uncharged 180° domain wall in an SnS-type monolayer of Sn2STe (Sn and S above, Sn and Te below), started between two rows, two walls per 6 cells
functional: PBEsol
remark: not checked against measurements; the wall may be at a saddle, and functionals differ widely
DW energy EDW (negative if the striped state is preferred): 25.99 meV/Å
ratio of the peak polar displacement between domain walls to that of the monodomain layer: 0.95